{"formula": "Cs2OsO2F4", "sg": "I4/mmm", "case": "N substituting for O, 1 in 8", "xc": "r2SCAN meta-GGA", "remark": "doubtful: two programs disagree under PBEsol", "maximum local spin moment [μ_B]": 0.849}
{"formula": "tetragonal Ta₃Ge₂", "sg": "No. 127", "xc": "GGA-PBEsol", "density of states within about 0.4 eV of the Fermi energy [states/eV per atom]": 0.505}
{"formula": "Ca4GeS5", "case": "(100) film, about 9 Å thick (on the ordered crystal's own axes)", "xc": "BLYP", "VBM depth below vacuum [eV]": 4.1}
{"formula": "stishovite (SiO₂)", "case": "Au at the Si position, site fraction 1/16", "xc": "r²SCAN-L", "total spin magnetic moment of the cell [μ_B]": 1, "maximum local spin moment [μ_B]": 0.459}
{"formula": "monoclinic MgSn₅Te₆(010) surface", "sg": "No. 12", "case": "13.2 Å thick film", "xc": "HSE06 hybrid DFT", "computed minimum vertical band gap [eV]": 0.989}
{"formula": "tetragonal Nb₅Mo₄(110) surface", "sg": "No. 139", "case": "13.6 Å thick film", "xc": "HSE03", "remark": "doubtful: it includes the strain energy of another functional's geometry", "E_surf [J m-2]": 2.7}
{"formula": "cubic Co₃Ni", "sg": "No. 221", "xc": "PBEsol+DMFT", "largest paramagnetic-state d-shell local moment at long times [μ_B]": 0.871, "largest instantaneous d-electron local moment [μ_B]": 1.633, "quasiparticle mass enhancement 1/Z": 2.423}
{"formula": "monoclinic Ga₃TeSeS", "sg": "No. 8", "case": "two-dimensional crystal, 1L nanosheet", "xc": "PBEsol+D3(BJ)", "remark": "doubtful", "VBM depth below vacuum [eV]": 5.2}
{"formula": "LaRhPdSi2", "sg": "I-4m2", "case": "(100) surface, 4.1 Å film", "xc": "r²SCAN+SOC", "density of states within about 0.2 eV of the Fermi energy [states/eV per atom]": 0.842}
{"formula": "RbKAg2Te2", "sg": "P-3m1", "case": "(11-20) surface, 11.8 Å film", "xc": "r2SCAN meta-GGA", "conduction band minimum below the vacuum level [eV]": 2.8}
{"formula": "NbOCl2Br", "sg": "C2", "case": "Te substituting for Br, 1 in 6", "xc": "r²SCAN+D3(BJ)-ATM", "total spin magnetic moment of the cell [μ_B]": 1, "maximum local spin moment [μ_B]": 0.549}
{"formula": "La6SbTe3S2", "sg": "C2/m", "case": "(010) surface, 6.5 Å film", "xc": "r2SCAN meta-GGA", "mean NN distance [Å]": 3.036, "z_max − z_min of the slab's atomic positions [Å]": 4.841, "separation of the closest pair of atoms [Å]": 2.937}
{"formula": "tetragonal Nb₂RhCo", "sg": "No. 123", "xc": "r²SCAN-L", "remark": "doubtful", "average v_F [10⁵ m/s]": 3.811}
{"formula": "tetragonal CsIF(001) surface", "sg": "No. 139", "case": "10.5 Å thick film", "xc": "HSE06 hybrid DFT", "computed VBM–CBM gap [eV]": 0.0}
{"formula": "hexagonal CaPd₄Al₆", "sg": "No. 187", "case": "neutral Pd vacancy (9-fold site), 33-atom supercell", "xc": "HISS", "density of states within about 0.4 eV of the Fermi energy [states/eV per atom]": 0.278}
{"formula": "Ca2HfTaN4", "sg": "P2/m", "case": "C substituting for N (next to 3 Ca, 2 Hf and 1 Ta), 1 in 16", "xc": "GGA-PBEsol", "density of states within about 0.4 eV of the Fermi energy [states/eV per atom]": 0.164}
{"formula": "monoclinic HfMnO₄(010) surface", "sg": "No. 13", "case": "10.3 Å thick film", "xc": "CHGNet 0.3.0 (machine-learned potential)", "remark": "not the ground state", "E_surf [J m-2]": 0.8}
{"formula": "D019 Ti₃Al", "case": "Cr at the Al position, site fraction 1/6", "xc": "r²SCAN+rVV10", "ΔE_sub [eV]": 1.9}
{"formula": "CsZnAs", "sg": "C2/m", "case": "(010) surface, 4.2 Å film", "xc": "GGA-PBEsol", "E_surf [J m-2]": 0.5}
{"formula": "hexagonal Pt₂B", "sg": "No. 194", "xc": "r²SCAN+rVV10", "density of states within about 0.4 eV of the Fermi energy [states/eV per atom]": 0.487}
{"formula": "K3H2F", "sg": "Immm", "case": "(100) surface, 3.9 Å film", "xc": "HISS", "conduction band minimum below the vacuum level [eV]": 0.5}
{"formula": "trigonal Sc₆PtSn₂", "sg": "No. 157", "xc": "HSE06 hybrid DFT", "density of states within about 0.4 eV of the Fermi energy [states/eV per atom]": 0.820}
{"formula": "orthorhombic HfTi₂VO₈(001) surface", "sg": "No. 71", "case": "9.9 Å thick film", "xc": "HSE06 hybrid DFT", "VBM depth below vacuum [eV]": 7.4}
{"formula": "cubic Cs₂KNiF₆", "sg": "No. 225", "case": "Ba at the Cs position, site fraction 1/8", "xc": "AM05", "remark": "doubtful: it includes the strain energy of another functional's geometry", "ΔE_sub [eV]": -3.7}
{"formula": "cubic Y₃ScRh₄Te₄", "sg": "No. 215", "xc": "GGA-PBEsol", "transverse elastic wave velocity in the polycrystal [km/s]": 2.553, "θ_D from elastic constants [K]": 304.3}
{"formula": "hexagonal La₃RhPt₂Sn₃(10-10) surface", "sg": "No. 189", "case": "13.1 Å thick film", "xc": "PET-MAD-S 1.6 (machine-learned potential)", "E_surf [J m-2]": 1.1}
{"formula": "monoclinic HgSnS(010) surface", "sg": "No. 11", "case": "6.0 Å thick film", "xc": "GGA-PBEsol", "mean NN distance [Å]": 2.659, "z_max − z_min of the slab's atomic positions [Å]": 4.711, "separation of the closest pair of atoms [Å]": 2.490}
{"formula": "tetragonal MgPt₅Ag₂(100) surface", "sg": "No. 139", "case": "5.9 Å thick film", "xc": "vdW-DF3-opt1", "remark": "doubtful: it includes the strain energy of another functional's geometry", "E_surf [J m-2]": 1.9}
{"formula": "tetragonal NbIr", "sg": "No. 123", "case": "Lu at the Nb position, 12.5% Lu doping", "xc": "HSE06 hybrid DFT", "density of states within about 0.4 eV of the Fermi energy [states/eV per atom]": 0.542}
{"formula": "orthorhombic VW₂GeSi₅", "sg": "No. 42", "xc": "r²SCAN+rVV10", "density of states within about 0.2 eV of the Fermi energy [states/eV per atom]": 0.308}
{"formula": "tetragonal Zr₂Si", "sg": "No. 140", "case": "Li at the Zr position, site fraction 1/16", "xc": "HSE06 hybrid DFT", "density of states within about 0.4 eV of the Fermi energy [states/eV per atom]": 0.500}
{"formula": "ThCr2Si2-type ErFe₂Ge₂(100) surface", "case": "3.9 Å thick film", "xc": "SevenNet-l3i5 (machine-learned potential)", "E_surf [J m-2]": 1.4}